Computed values

| Compound | Symmetry | Theory | Result | measured |
|---|---|---|---|---|
| CrB-type vanadium monoboride | - | GGA-PBE | mass per unit volume 5.65 g/cm3; E_compound − E_competing phases -53 meV per atom; cohesive energy E_c 6.67 eV atom⁻¹; DOS at E_F 0.31 per eV per atom | density 5.6 g/cm³ (specific gravity) |
| Ni2Be4C | I4/mmm | r2SCAN meta-GGA | mass per unit volume 4.77 g/cm3; E_compound − E_competing phases 296 meV per atom; cohesive energy E_c 4.68 eV atom⁻¹; DOS at E_F 0.21 per eV per atom | - |
| SrCdOS | P6_3mc | r2SCAN meta-GGA | mass per unit volume 4.77 g/cm3; E_compound − E_competing phases -18 meV per atom; cohesive energy E_c 4.08 eV atom⁻¹ | - |
| cadmium metaarsenate (CdAs2O6) | P-31m | r2SCAN+rVV10 | mass per unit volume 6.03 g/cm3; E_compound − E_competing phases -79 meV per atom; cohesive energy E_c 4.20 eV atom⁻¹ | - |
| In(SeO4)(OH) | P-1 | r2SCAN meta-GGA | mass per unit volume 4.27 g/cm3; E_compound − E_competing phases -17 meV per atom; cohesive energy E_c 3.83 eV atom⁻¹ | - |
| Au2Bi | Fd-3m | r2SCAN+rVV10 | mass per unit volume 15.77 g/cm3; E_compound − E_competing phases 14 meV per atom; cohesive energy E_c 3.38 eV atom⁻¹; DOS at E_F 0.21 per eV per atom | density 15.891 g/cm³ (maldonite, Cu2Mg type, 298 K, X-ray density) |
| Ca2Zr3S8 | R-3m | r2SCAN meta-GGA | mass per unit volume 3.19 g/cm3; E_compound − E_competing phases 8 meV per atom; cohesive energy E_c 5.44 eV atom⁻¹ | - |
| ScPt3Ge | P4mm | r2SCAN meta-GGA | mass per unit volume 12.87 g/cm3; E_compound − E_competing phases 74 meV per atom; cohesive energy E_c 5.87 eV atom⁻¹; DOS at E_F 0.36 per eV per atom | - |
| defect chalcopyrite zinc aluminum selenide | - | r2SCAN meta-GGA | mass per unit volume 4.27 g/cm3; E_compound − E_competing phases -30 meV per atom; cohesive energy E_c 3.67 eV atom⁻¹ | density 4.37 g/cm³ (chalcopyrite type) |
| Ir2BeB2 | I4/mmm | GGA-PBE | mass per unit volume 13.69 g/cm3; E_compound − E_competing phases -121 meV per atom; cohesive energy E_c 6.61 eV atom⁻¹; DOS at E_F 0.16 per eV per atom | - |
| LaTaC2 | C2/m | r2SCAN meta-GGA | mass per unit volume 9.13 g/cm3; E_compound − E_competing phases 73 meV per atom; cohesive energy E_c 7.20 eV atom⁻¹; DOS at E_F 0.32 per eV per atom | - |
| Cu2ZrBr6 | C2 | r2SCAN+rVV10 | mass per unit volume 4.86 g/cm3; E_compound − E_competing phases 24 meV per atom; cohesive energy E_c 3.58 eV atom⁻¹ | - |
| LaSn2O3I | Pmma | r2SCAN+rVV10 | mass per unit volume 6.37 g/cm3; E_compound − E_competing phases 89 meV per atom; cohesive energy E_c 5.10 eV atom⁻¹ | - |
| La2Ir2Al | C2/c | r2SCAN meta-GGA | mass per unit volume 10.23 g/cm3; E_compound − E_competing phases -23 meV per atom; cohesive energy E_c 6.02 eV atom⁻¹; DOS at E_F 0.42 per eV per atom | - |
| Sm3Y2Pd2Sb | Fmm2 | r2SCAN meta-GGA | mass per unit volume 7.55 g/cm3; E_compound − E_competing phases 26 meV per atom; DOS at E_F 0.91 per eV per atom | - |
| K2SbF5 | Cmcm | r2SCAN meta-GGA | mass per unit volume 3.62 g/cm3; E_compound − E_competing phases -40 meV per atom; cohesive energy E_c 3.91 eV atom⁻¹ | - |